Calculated properties

We ran DFT-r2SCAN on tetragonal NbTiZnIn intermetallic (space group P4mm) and found that its phonon resistivity ρph perpendicular to c at T = 300 K is 13.19 micro-ohm cm, its c-axis electron-phonon resistivity at 300 K is 67.38 micro-ohm cm, its λ is 0.232 and its 300 K electron mean free path is 9.498 nm.

When tetragonal Mo5W intermetallic (space group P4/mmm) (lattice fixed to that of Ta5W) is calculated with DFT-r2SCAN, the phonon resistivity ρph perpendicular to c at T = 300 K is 10.62 micro-ohm cm, the c-axis electron-phonon resistivity at 300 K is 11.09 micro-ohm cm, the λ is 0.504 and the 300 K electron mean free path is 8.963 nm.

We ran DFT-PBEsol on rhombohedral zinc germanium arsenide (ZnGeAs2) (space group R3m) (lattice fixed to that of ZnSnAs2) (remark: doubtful) and found that its phonon resistivity ρph perpendicular to c at T = 300 K is 58.31 micro-ohm cm, its c-axis electron-phonon resistivity at 300 K is 90.82 micro-ohm cm, its λ is 0.239 and its 300 K electron mean free path is 9.544 nm.

We ran DFT-r2SCAN on Mg3PtGa3Ge2 (space group P-62m) and found that its phonon resistivity ρph perpendicular to c at T = 300 K is 17.47 micro-ohm cm, its c-axis electron-phonon resistivity at 300 K is 11.13 micro-ohm cm, its λ is 0.258 and its 300 K electron mean free path is 16.73 nm.